DFT results

When Pb substituting for Bi in BiTaN2S (space group P-6m2) (25% Pb) is calculated with r²SCAN, the unit cell dimension a is 3.588 angstrom, the unit-cell parameter c is 14.13 angstrom, the average nearest-neighbor distance at the 3-coordinate dopant site is 2.397 angstrom and the relative change in volume per atom is 0.769 %. When rock-salt HfC (space group Fm-3m) is calculated with GGA-PBE, the unit cell dimension a is 4.657 angstrom, the calculated density is 12.53 g/cm³, the mean nearest-neighbour (NN) spacing is 2.329 angstrom and the minimum atomic pair distance r_min is 2.329 angstrom. When HfC (Fm-3m) is measured, a = 4.641 Å and the density is 12.76 g/cm³ (cubic, theoretical (fully dense)). When SnGeTe2 (space group Cm) is calculated with GGA-PBEsol, the unit cell dimension a is 7.498 angstrom, the length of lattice vector b is 4.293 angstrom, the unit-cell parameter c is 7.469 angstrom, the calculated density is 6.537 g/cm³, the mean nearest-neighbour (NN) spacing is 2.920 angstrom and the β (conventional cell) is 109.3 degrees. When Cl substituting for Se (site 1 of 5) in W4S3Se5 (space group P3m1) (6.67% Cl) is calculated with PBE+D3(BJ), the unit cell dimension a is 3.218 angstrom, the unit-cell parameter c is 25.13 angstrom, the average nearest-neighbor distance at the 3-coordinate dopant site is 2.495 angstrom and the relative change in volume per atom is -0.677 %. We ran GGA-PBE on the point defect Ag(Zn) (4-fold site) in Zn2Mn3O8 (space group P63mc) (1 in 4) and found that its unit cell dimension a is 5.812 angstrom, its unit-cell parameter c is 9.677 angstrom, its average nearest-neighbor distance at the 4-coordinate dopant site is 2.118 angstrom and its relative change in volume per atom is 3.289 %. When NbPt2Si3 (space group Pmc21) is calculated with GGA-PBEsol, the unit cell dimension a is 3.553 angstrom, the length of lattice vector b is 9.286 angstrom and the unit-cell parameter c is 5.485 angstrom. We ran rev-vdW-DF2 on FeCoSeTe (space group Pmm2) and found that its unit cell dimension a is 3.715 angstrom, its length of lattice vector b is 3.723 angstrom, its unit-cell parameter c is 5.656 angstrom, its calculated density is 6.822 g/cm³, its mean nearest-neighbour (NN) spacing is 2.334 angstrom and its avg. interlayer spacing is 5.656 angstrom. When lead tetrafluoride (space group I4/mmm) is calculated with r2SCAN+D3(BJ), the unit cell dimension a is 4.289 angstrom, the calculated density is 6.580 g/cm³, the mean nearest-neighbour (NN) spacing is 2.046 angstrom and the avg. interlayer spacing is 3.884 angstrom. Measurements on it find a = 4.247, c = 8.03 Å (SnF4 type) and a density of 6.7 g/cm³. We ran rev-vdW-DF2 on the point defect As(Se) (next to 3 W) in MoWTe2Se2 (space group P3m1) (12.5% As) and found that its unit cell dimension a is 3.432 angstrom, its unit-cell parameter c is 13.30 angstrom, its average nearest-neighbor distance at the 3-coordinate dopant site is 2.548 angstrom and its relative change in volume per atom is -0.928 %. When cesium hexachlorogermanate (space group Fm-3m) is calculated with GGA-PBEsol, the unit cell dimension a is 10.16 angstrom, the calculated density is 3.487 g/cm³, the mean nearest-neighbour (NN) spacing is 2.599 angstrom and the minimum atomic pair distance r_min is 2.313 angstrom. When it is measured, a = 10.23 Å (K2PtCl6 type) and the density is 3.45 g/cm³ ((NH4)2PtCl6 type, single crystal). When Ca substituting for Sc in half-Heusler ScPtSb (space group F-43m) (1 in 16) is calculated with r²SCAN, the unit cell dimension a is 6.369 angstrom, the average nearest-neighbor distance at the 4-coordinate dopant site is 2.885 angstrom and the relative change in volume per atom is 0.775 %. When the point defect Ta(Zr) (site 1 of 3) in Zr5Al2C3 (space group R-3m) (6.67% Ta) is calculated with GGA-PBEsol, the unit cell dimension a is 3.288 angstrom, the unit-cell parameter c is 51.22 angstrom, the average nearest-neighbor distance at the 6-coordinate dopant site is 2.296 angstrom and the relative change in volume per atom is -1.213 %. We ran GGA-PBEsol on In2AlPSb2 (space group Cm) and found that its unit cell dimension a is 14.36 angstrom, its length of lattice vector b is 4.366 angstrom, its unit-cell parameter c is 6.153 angstrom, its calculated density is 5.041 g/cm³, its mean nearest-neighbour (NN) spacing is 2.531 angstrom and its β (conventional cell) is 114.9 degrees. We ran PBE+D3(BJ) on Br substituting for Se in In4Te2SeS (space group P3m1) (1 in 4) and found that its unit cell dimension a is 4.158 angstrom, its unit-cell parameter c is 16.73 angstrom, its average nearest-neighbor distance at the 3-coordinate dopant site is 2.865 angstrom and its relative change in volume per atom is 0.816 %. We ran GGA-PBEsol on Ga substituting for Ge in ZrGeO4 (space group I41/a) (1 in 4) and found that its unit cell dimension a is 4.895 angstrom, its unit-cell parameter c is 10.51 angstrom, its average nearest-neighbor distance at the 4-coordinate dopant site is 1.860 angstrom and its relative change in volume per atom is 0.855 %. When Pb4Hf2Sb2O13 (space group Imm2) is calculated with GGA-PBEsol, the unit cell dimension a is 7.513 angstrom, the length of lattice vector b is 7.530 angstrom, the unit-cell parameter c is 10.62 angstrom, the calculated density is 9.049 g/cm³, the mean nearest-neighbour (NN) spacing is 2.076 angstrom and the avg. distance from Hf to its 6 NNs is 2.068 angstrom. When the point defect Cu(Zn) in zincblende zinc sulfide (25% Cu) is calculated with r²SCAN, the unit cell dimension a is 5.337 angstrom, the average nearest-neighbor distance at the 4-coordinate dopant site is 2.278 angstrom and the relative change in volume per atom is -2.881 %. When Sn2Si3C4Ge (space group P3m1) is calculated with GGA-PBE, the unit cell dimension a is 3.441 angstrom and the unit-cell parameter c is 14.43 angstrom. When the point defect Bi(Mg) in MgHf2N3I (space group P4/mmm) (1 in 4) is calculated with GGA-PBE, the unit cell dimension a is 3.209 angstrom, the unit-cell parameter c is 10.56 angstrom, the average nearest-neighbor distance at the 6-coordinate dopant site is 2.389 angstrom and the relative change in volume per atom is 2.097 %. When Zn3CdAs8 (space group C222) is calculated with r²SCAN, the unit cell dimension a is 10.84 angstrom, the length of lattice vector b is 11.10 angstrom and the unit-cell parameter c is 4.470 angstrom. When Zr substituting for V in rutile VO2 (space group P42/mnm) (1 in 8) is calculated with GGA-PBE, the unit cell dimension a is 4.616 angstrom, the unit-cell parameter c is 2.906 angstrom, the average nearest-neighbor distance at the 6-coordinate dopant site is 2.085 angstrom and the relative change in volume per atom is 3.832 %. We ran PBE+D3(BJ) on the point defect Sc(W) (site 2 of 2) in W3MoS8 (space group P-6m2) (1 in 12) and found that its unit cell dimension a is 3.176 angstrom, its unit-cell parameter c is 24.07 angstrom, its average nearest-neighbor distance at the 6-coordinate dopant site is 2.467 angstrom and its relative change in volume per atom is 0.711 %. When the point defect Mn(V) in ZrTi2VC4 (space group Pmmm) (1 in 4) is calculated with GGA-PBE, the unit cell dimension a is 3.099 angstrom, the length of lattice vector b is 4.420 angstrom, the unit-cell parameter c is 6.192 angstrom, the average nearest-neighbor distance at the 6-coordinate dopant site is 2.142 angstrom and the relative change in volume per atom is -0.108 %. We ran GGA-PBEsol on Mg2MnSe3 (space group C2/m) and found that its unit cell dimension a is 6.618 angstrom, its length of lattice vector b is 11.47 angstrom and its unit-cell parameter c is 3.827 angstrom.